Simulation summary

VASP (PBE, rigid bands) gives H|Si1Ge1|CN at +2% strain with 20×10¹² electrons per cm² a Stark shift of E_g of -53 meV and a capacitive equivalent thickness of 1.74 nm.
Quantum ESPRESSO (PBE, charged gate) predicts that Cl/Si₁Ge₂Si₁/Br (ε = +2%, n_e = 2.5×10¹³ cm⁻²) has a Stark shift of E_g of -45 meV, a gate bias voltage of 1.59 V and a capacitive equivalent thickness of 1.59 nm.
VASP (PBE, rigid bands) gives H|Ge2Si1|H at −1% strain with 6×10¹² electrons per cm² a Stark shift of E_g of 78 meV, a gate bias voltage of 1.63 V and a capacitive equivalent thickness of 1.76 nm.
Quantum ESPRESSO (PBE, charged gate) gives CCH|Ge1Si1|H at +1.5% strain with 11×10¹² electrons per cm² a Stark shift of E_g of 47 meV.
Our DFT code (LDA, rigid bands) predicts that H/Ge₃/Br (1.5% compression, 8E12 holes/cm²) has a Stark shift of E_g of -55 meV.
VASP (PBE, rigid bands) predicts that F|Ge2|F at +0.5% strain with 5×10¹² electrons per cm² has a Stark shift of E_g of -8 meV.
VASP (PBE, rigid bands) predicts that the H–Si₅–H structure stretched by 1.5% at a 2D electron density of 16×10¹² cm⁻² has a Stark shift of E_g of -53 meV.
Quantum ESPRESSO (PBE, charged gate) gives Br|Si3|H at −1.5% strain with 17×10¹² holes per cm² a Stark shift of E_g of 31 meV and a capacitive equivalent thickness of 1.37 nm.